Simulation summary

At the DFT (r2SCAN) level, Ni12AlAs3 [P4/mmm] shows a Ni-3d N(E_F) per eV per Ni atom of 0.66, an Al-3p N(E_F) per eV per Al atom of 0.10, an As-4s N(E_F) per eV per As atom of 0.034 and an As-4p N(E_F) per eV per As atom of 0.43.